W (110), bare, TaCl5 adsorbed on a full inhibitor layer of butanethiol (bound by BuSH → C4H9* + S* + ½ H2; 2.7 per nm²), less one molecule per cell,, 1.48 nm² cell by r²SCAN+rVV10 (remark: not checked against measurements) -> adsorption energy for molecular (undissociated) adsorption, negative if favorable -3.41 eV